| Crystal | Space group | Case | Method | Remark | Result |
|---|---|---|---|---|---|
| TiO2 in the rutile structure with 4 P in place of Ti and 1 vacant Ti site for every 16 formula units | - | most stable of the configurations tested, unstressed P1 structure, axes as in ideal rutile with a ≤ b | LDA | not checked against measurements; the rutile cell can't hold a distortion that may lower it; undoped rutile TiO2 comes out much too soft; includes local shifts around the defects | average polar displacement of Ti along a 0.026 Å; average polar shift of Ti in the b direction 0.004 Å; mean polar displacement Δ_Ti along c 0.025 Å |
| Ir(acac)3 adsorbed on Ir(111) precovered with 3.7 NH per nm² | - | 1.61 nm² cell, acac: acetylacetonate | rev-vdW-DF2 | the layer has a lower arrangement that the search missed; the search may have missed a lower arrangement of the layer | total net Bader charge summed over the adsorbate atoms -0.68 e; ΔΦ_ads -0.98 eV |
| Ti5Si3 | P63/mcm | interstitial B, most stable site, B next to 6 Ti | r²SCAN | rough, from a coarse k-mesh | relaxation volume 3.2 Å3 |
| ZrSSe(S-Zr-Se)/GaSe in AbbA BaC stacking, ZrSSe on top and its atoms listed from the bottom | - | stacking order: bottom → top, anions: uppercase, in-plane lattices: strained to match | rev-vdW-DF2 with spin-orbit coupling | not checked against measurements | valence band edge Ev at the zone centre relative to the vacuum above the top surface -5.985 eV; layer-projected weight of the valence band maximum (VBM) on layer 1 from the bottom 2 %; layer-projected weight of the valence band maximum (VBM) on layer 2 from the bottom 98 %; conduction band minimum at M relative to the top vacuum level -5.360 eV; fraction of the CBM state localized on layer 1 from the bottom 2 %; fraction of the CBM state localized on layer 2 from the bottom 98 % |
| SiO2(101) (α-cristobalite, 4.9 single silanols/nm²) | - | band of the antisymmetric deformation of CH3 bonded to N (8 modes per cell) at the reacting site after the step O-SiMe3* + ZrCp(NMe2)3 → O-Zr(C5H5)(NMe2)2* + SiMe3(NMe2) (earlier: SiMe3(NMe2) binds at O-H and loses NMe2 as HNMe2), 1.6 nm² surface cell | r2SCAN+rVV10 | not checked against measurements; the product may have lower forms | IR intensity per cell with the field normal to the surface 18 km/mol |
| zincblende BP | - | substitutional F on the P site, defect charge -1, spin moment 1 μB, off-site F configuration, n_def = 1×10²⁰ cm⁻³, scattering by free carriers excluded | HSE06 (partly with r2SCAN force constants) + T-matrix and Boltzmann transport | the same calculation in r2SCAN missed its lab check on dopants that give free carriers; leaves out scattering by the defect's spin or reorientation; from a small supercell, whose images affect the defect strongly | lattice thermal conductivity κL at 200 K 259 W/mK; lattice thermal conductivity κL at 400 K 125 W/mK; lattice thermal conductivity κL at 600 K 91.2 W/mK |
| hexagonal La2O3 | - | substitutional Mn on the La site, charge -1, spin 5/2, about C3v symmetry, nucleus: La with 7 O at 2.35 to 2.81 Å, 5.52 Å from the atom with the most spin | HSE | hardly checked against measurements for such a metal; the isotropic part lacks core polarization | ¹³⁹La isotropic hyperfine coupling constant 0.56 MHz; b(¹³⁹La) (A∥ = a_iso + 2b) 0.18 MHz |
| monoclinic ZrO2 | P21/c, no. 14 | defect pair of substitutional Ca on the Zr site and substitutional Si on the Zr site, charge -1, spin 1/2, about C1 symmetry, nucleus: O with 1 O at 2.13 Å and 3 Zr at 2.18 to 2.26 Å, with the most spin | PBEsol on HSE06 geometries | this charge is never the stable one | isotropic hyperfine interaction with the oxygen-17 nucleus -49.0 MHz; A_dip(¹⁷O) (A∥ = A_iso + 2A_dip) -85.2 MHz; ¹⁷O nuclear quadrupole coupling e²Qq/h -8.49 MHz; net spin within the atom's Voronoi cell 0.555 electrons |